Calculated properties

formula; symmetry; case; functional; remark; result
polar orthorhombic (Pca21) HfO2 with Gd on 6.25% of the cation sites and compensating vacancies on 1.56% of the O sites; -; (111) film at +3% biaxial strain, one quasi-random Hf30Gd2O63 cell, single domain, axis 1 the long one and 3 along the polarization as counted from fluorite; r²SCAN; "not checked against measurements; functionals disagree widely"; effective d33 of a film clamped by its substrate, along the film normal 0.18 pm/V
F on O's site in amorphous In-Ga-Zn oxide (In:Ga:Zn = 2:1:1); -; at an O site originally bonded to Zn at 1.98 Å, In at 2.07 Å, In at 2.15 Å, In at 2.28 Å; DD-PBE0; "a learned potential made the glass; not checked against measurements; one site in one model"; "energy change on filling the oxygen vacancy from ½F₂ (charge 0 before and +1 after, Fermi level at the conduction band edge, negative if favourable) -3.69 eV; energy change on filling the oxygen vacancy from ½F₂ (charge +2 before and +1 after, Fermi level at the conduction band edge, negative if favourable) -4.74 eV"
InGaZnO₄ (amorphous, quench rate = 270 K/ps); -; "In atom (bonded to 5 O; to 6 O without the defect; 2.49 Å from the defect) at an O vacancy holding one H (charge -1; as H on metal; the missing O was bonded to 2 In and 2 Ga; nearest metals Ga at 1.8 Å, Ga at 2.3 Å, In at 2.5 Å, Zn at 3.4 Å and In at 3.5 Å)"; r²SCAN; "such values missed their lab check, which had only other elements; a learned potential made the glass; the structure isn't a minimum in HSE06; it may ionize in a larger cell; metals trap two of the electrons, and in HSE06 such forms are almost never as stable as charge +1; includes a lasting rearrangement of the glass; the sign means little, as η is near 1"; "¹¹⁵In quadrupole coupling C_Q (eQV_zz/h) 178 MHz; EFG tensor asymmetry 0.99"
vdW stack of 4 WS₂ layers in AbA-BaB-AcA-CaC registry; -; site letters run upward through the stack, cations lowercase and anions uppercase; r²SCAN+rVV10; not checked against measurements; "electrostatic potential offset of layer 2 relative to layer 1 (averaged over each layer's atoms, layers labelled from the bottom) 7.1 mV; interlayer electron transfer from layer 1 up to layer 2 -0.09 ×10¹² cm⁻²; electrostatic potential offset of layer 3 relative to layer 2 (averaged over each layer's atoms, layers labelled from the bottom) -54.4 mV; interlayer electron transfer from layer 2 up to layer 3 1.68 ×10¹² cm⁻²; electrostatic potential offset of layer 4 relative to layer 3 (averaged over each layer's atoms, layers labelled from the bottom) -7.5 mV; interlayer electron transfer from layer 3 up to layer 4 0.05 ×10¹² cm⁻²"
clean Mo(110); -; "surface Mo atom (bonded to H and 10 Mo; level with the adsorbate-free surface's top heavy atom; one of 3 alike) beside reacted SiH4 (split into SiH (on Mo) and 3 × H (on Mo)), areal coverage of 0.89 per square nanometer"; RPBE ΔSCF on r²SCAN+rVV10 geometries; "its lab check passed, but had no case like this; other products may be lower"; "molybdenum 3d5/2 electron binding energy below the Fermi level after calibration against a single experimental peak 227.70 eV; Mo 3d5/2 relative binding energy (substrate line set to zero) -0.20 eV"
scandium aluminum nitride ScAl₇N₈; Cm; Fe_Al, chemically ordered alloy, 2a site, 4 N neighbors, mean bond length 1.91 Å; r²SCAN with HSE06 band edges; "less sure for a partly filled d or f shell; a charge may not be stable; an unsure finite-size correction; the carriers may be the host's own; the host's gap may be too narrow; this method missed its lab check"; "(3+/2+) charge transition level above the VBM 0.05 eV; (3+/2+) charge transition level below the CBM 5.29 eV"
cyclic adsorbate cyclo[C(CH₂CH₃)(O)CHCHCHCHCH] on a Ru(0001) slab; -; -; RPBE//rev-vdW-DF2; the same calculation in rev-vdW-DF2 missed its lab check; E_f [CH₄(g)/H₂O(g)/H₂(g) reference] 8.97 eV
diamond cubic elemental silicon; Fd-3m; vanadium at a substitutional site, most stable configuration of each charge state; HSE06; the spin is unsure; "CTL (0/-1) referenced to the valence band edge, cell volume changed hydrostatically by -1.5% 0.230 eV; CTL (0/-1) referenced to the valence band edge, cell volume changed hydrostatically by +1.5% 0.213 eV; charge transition level ε(0/-1) relative to the VBM at -2% biaxial strain in the (001) plane, most favorable defect orientation 0.220 eV; charge transition level ε(0/-1) relative to the VBM at +2% biaxial strain in the (001) plane, most favorable defect orientation 0.074 eV; Fermi level above E_V at which the stable charge state changes between 0 and -1, for the lowest-energy defect orientation at -1% strain under uniaxial stress along [110] 0.171 eV; Fermi level above E_V at which the stable charge state changes between 0 and -1, for the lowest-energy defect orientation at +1% strain under uniaxial stress along [110] 0.187 eV"
bare (100) face of TiN; -; butylphosphonic acid adsorbed, cell footprint 1.16 nm²; transition-state theory on r²SCAN+rVV10; "not checked against measurements; the adsorbed molecule has all but reacted"; "Arrhenius activation energy of molecular desorption at 250 °C 1.69 eV; log10 A (s⁻¹), molecular desorption, 250 °C 20.9; log10 of the molecular desorption rate constant in s⁻¹ at 150 °C 0.8; log10 of the molecular desorption rate constant in s⁻¹ at 250 °C 4.7; log10 of the molecular desorption rate constant in s⁻¹ at 350 °C 7.3; log10 of the molecular desorption rate constant in s⁻¹ at 450 °C 9.1"
porous OSG low-k dielectric (SiCOH) with Si:CH3 = 3:2 (represented by Si₂₇C₁₈O₄₅H₅₄); -; reaction Si-O + HCl → Si-Cl + H-O of one molecule with one Si-O bond, attack on Si bonded to 3 O and 1 C, cleaving one typical 1.62 Å bond to O that bridges 2 Si at 150°; r²SCAN on r²SCAN+rVV10 geometries; "not checked against measurements; the glass is a bond-switching model"; energy of the molecular precursor state relative to the gas-phase molecule plus the empty glass -0.24 eV
SiClN(C(CH3)(NCH(CH3)2))(CH(CH3)2) adsorbed on Si-terminated NiSi2(111); -; -; optB88-vdW//rev-vdW-DF2; the same calculation in rev-vdW-DF2 missed its lab check; formation energy with respect to gaseous CH₄, NH₃, SiH₄, HCl and H₂ 4.25 eV
anatase-type TiO₂ containing 1 oxygen vacancy and 2 Ti-site Dy for every 8 formula units; -; lowest-energy configuration found, zero stress, space group P1, axes of the ideal anatase cell with a ≤ b; GGA-PBEsol; "not checked against measurements; the anatase cell is probably only metastable; the anatase cell is partly reconstructed; an anion lies between two sites, so this means little; includes local shifts around the defects"; "average polar displacement of Ti along a 0.040 Å; mean Ti polar displacement ⟨u_b⟩ 0.004 Å; average Ti polar off-centering along c 0.054 Å; ionic polarization calculated from formal charges 13.4 μC/cm²"
one Co atom on suspended graphene with a hexa-vacancy comprising one hexagonal ring; -; adsorbed state, 66-atom supercell of the sheet; r²SCAN+rVV10; -; Φ (atom side) 4.77 eV
clean monoclinic HfO₂(-111); -; ordered monolayer of the thiol C2H6S (R-SH → RS* + H*, R = ethyl, H* on a surface anion), molecules packed at 4.58 per nm², 2 to a cell; r²SCAN+rVV10 on rev-vdW-DF2 geometries; "not checked against measurements; protons moved, so the layer isn't quite the equation's product"; average reaction energy per adsorbate (uncoated surface and gas as reference, negative = favourable) -1.45 eV
the gas-phase reaction Hf(OiPr)4 → HfH(OiPr)3 + Me2CO; -; -; ωB97M-V//PBE0-D3(BJ); "not checked against measurements; the saddle lies below the separated products"; "ΔH‡ (298 K), one step 175.4 kJ/mol; one-step free-energy barrier, ΔG‡, at T = 298 K and p = 1 bar 181 kJ/mol; one-step free-energy barrier, ΔG‡, at T = 500 K and p = 1 bar 184 kJ/mol; one-step free-energy barrier, ΔG‡, at T = 700 K and p = 1 bar 186 kJ/mol"
normal-density amorphous SiO₂ generated by bond switching; -; one Ne atom, at one supercell's bottleneck, ringed by 8 Si and 8 O atoms and centred 2.15 Å from the nearest atom of the empty host, with a closest Ne–O contact of 2.43 Å; transition-state theory on r²SCAN+rVV10; "this method missed its lab check on average over such films; the glass is a bond-switching model; uncertain by an order of magnitude or more; this model of silica is too open, and so too permeable"; "decimal logarithm of the permeability P (mol m⁻¹ s⁻¹ Pa⁻¹) of that simulation cell in the dilute-gas limit at 25 °C -20.4; decimal logarithm of the permeability P (mol m⁻¹ s⁻¹ Pa⁻¹) of that simulation cell in the dilute-gas limit at 200 °C -17.9; decimal logarithm of the permeability P (mol m⁻¹ s⁻¹ Pa⁻¹) of that simulation cell in the dilute-gas limit at 400 °C -16.6; decimal logarithm of the permeability P (mol m⁻¹ s⁻¹ Pa⁻¹) of that simulation cell in the dilute-gas limit at 900 °C -15.3"
4H-carborundum; -; Niᵢ, total magnetization (μB): 1 for q = +1, 0 for q = 0; DD-r²SCAN; such values missed their lab check; "PL FWHM (0 K, electron capture, initial charge +1) 0.38 eV; free-to-bound emission linewidth at 0 K (hole capture in charge state 0) 0.32 eV"
Sc impurity at the Σ9 (221)[1-10] symmetric tilt grain boundary in face-centered cubic Cu; -; one impurity atom per 0.77 nm²; RPBE; only its sign in r2SCAN was checked against measurements; Rice-Wang change in work of separation per solute atom, solute at its most stable site on either fracture surface (negative if embrittling) 0.16 eV
tungsten semicarbide; P-31m; Coᵢ; r²SCAN; -; "q_Bader(Co) -0.33 e; μ(Co) 0.0 Bohr magnetons; relaxation volume 9.0 Å³; shortest Co-C interatomic distance 2.06 Å; shortest Co-W interatomic distance 2.39 Å"
Sr-Au-Zn compound Sr₂Au₆Zn₃; R-3c; r2SCAN-optimized geometry; PBEsol + Boltzmann transport with a constant mean free path; "the same calculation in r2SCAN missed its lab check; the mean Hall coefficient's sign depends on the scattering that is assumed"; "apparent charge-carrier density from the modulus of the mean Hall constant at 295 K 7.69 ×10²² cm⁻³; Hall mobility μ_H at 295 K per nanometer of mean free path 0.465 cm²/Vs"
pristine Ru(0001) compared to a-HfO₂ with a surface OH density of 6.7 per nm²; -; "initial uptake of (cyclopentadienyl)tris(dimethylamido)hafnium after the inhibitor acetylacetone (enol) (100 Pa; a full layer wherever it stays), precursor gas at 10 Pa"; transition-state theory on r²SCAN+rVV10 (no better than guessing on published processes); "this method missed its lab check on sticking probabilities; first steps on ideal surfaces, not a film's selectivity; one patch of a glass that a learned potential made; the limits are for a further step that takes 1 s or no time; this approach missed its lab check on selectivity; uptake on HfO2 is rough"; "lower limit of log_10[R_uptake(Ru(0001))/R_uptake(HfO₂)] at 250 °C 18.9; lower limit of log_10[R_uptake(Ru(0001))/R_uptake(HfO₂)] at 350 °C 15.9; upper bound for the uptake rate on Ru(0001) relative to that on HfO₂, as log10, at 250 °C 20.5; upper bound for the uptake rate on Ru(0001) relative to that on HfO₂, as log10, at 350 °C 17.3"
wurtzite AlN with In on 16.7% of the cation sites, with the dopants confined to every second basal plane; -; stress-free, Al40In8N48 cell; r²SCAN+rVV10; this method missed its lab check; k_t² 5.3 %
amorphous Si₃N₄ with 4.3 NH₂ and 4.3 NH per 100 Å² of surface; -; "tetrakis(tert-butoxo)hafnium adsorbed on a full inhibitor layer of acetylacetone (enol) (bound by Hacac + NH2* → C5H7O2* + NH3; 3.4 per nm²), cell footprint 1.16 nm²"; HSE06-D3(BJ)//r²SCAN+rVV10; "not checked against measurements; crowded by its periodic images; one patch of a glass that a learned potential made; the slab has a lower form"; molecular ΔE_ads (negative for binding) -1.00 eV
ScHCl; R-3m; r2SCAN-optimized geometry; HSE06 + Boltzmann transport with a constant mean free path; "the same calculation in r2SCAN missed its lab check; without dispersion, so weakly bound layers or chains may lie too far apart; a component's sign depends on the scattering that is assumed; so anisotropic that a polycrystal's value can lie far from the mean; numerically unsure, as it hardly conducts in one direction"; "295 K ordinary Hall coeff. (low field, B along a, − for electrons, + for holes) -126 ×10⁻¹⁰ m³/C; ordinary Hall resistivity per unit field ρ_H/B at 295 K for weak B along c (negative for electron-like conduction) -28.7 ×10⁻¹⁰ m³/C; direction-averaged initial slope dρ_H/dB of the ordinary Hall resistivity at 295 K (negative if electron-like) -93.6 ×10⁻¹⁰ m³/C"
gas-phase dissociative electron attachment e⁻ + InMeF(dmp) → InF(dmp)⁻ + CH3; -; dmp: 3-dimethylaminopropyl; ωB97M-V//ωB97X-D3(BJ); not checked against measurements; thermodynamic threshold energy at 0 K 1.33 eV
the aqueous reaction CH3C(O)OOH + GeH2(OH)(SiH3) → CH3COOH + GeH2(OH)(OSiH3); -; undissociated molecules at 1 mol/L in pure water, no explicit solvent; DLPNO-CCSD(T)/CBS//B3LYP-D4 plus ωB97M-V/SMD solvation; checked against only a few measurements; ΔG_rxn at 25 °C -459.7 kJ/mol
gaseous Si(vinyl)Cl3; -; name: trichloro(vinyl)silane; binary-encounter-Bethe (BEB) theory on Hartree-Fock orbitals with an ωB97M-V threshold; not checked against measurements; "maximum total electron ionization cross section σ_max 15.8 Å²; electron energy at the peak of the ionisation cross section 72 eV"
HCl/a-Al₂O₃ (coverage 14.4 nm⁻², clean starting surface); -; simulation cell with a 1.11 nm² cross-section parallel to the surface; HSE06//r²SCAN+rVV10; "a rebuilt layer, which a real surface needn't reach; one patch of a glass that a learned potential made"; "E_HOMO of the slab's top half (vs. vacuum level) -8.57 eV; LUMO level of the upper half of the slab relative to vacuum -2.98 eV"
gas-phase reaction [Be(OMe)2]2 → 2 Be(OMe)2; -; -; ωB97M(2)//PBE0-D3(BJ); not checked against measurements; ΔH_diss(298 K) 235.8 kJ/mol
gas-phase dissociation GeH2(py) → GeH(py) + H; -; py: pyridine; PBE0-D3(BJ)//ωB97X-D3(BJ); not checked against measurements; bond dissociation energy at 0 K 2.71 eV
the gas-phase dissociation BiF5 → BiF4 + F; -; -; r²SCAN-D4//ωB97X-D3(BJ); not checked against measurements; bond dissociation energy at 0 K 2.53 eV
wurtzite-type Zn₀.₆₇Mg₀.₃₃O containing Zr at 2.08% of cation sites and charge-balancing cation vacancies at 2.08% of cation sites; -; zero pressure, one Zn₃₀Mg₁₆ZrO₄₈ SQS; LDA; not checked against measurements; k_t² 21.0 %